We ran PBEsol on rock-salt YSb in Fm-3m (remark: doubtful) and found that its a is 6.117 angstrom. When YSb (Fm-3m) is measured, a = 6.165 Å (NaCl type).
When the (001) face of intermetallic Mg5Pt2 in C2/c, No. 15 (11.2 Å thick film) is calculated with PBEsol, the work function is 3.9 eV.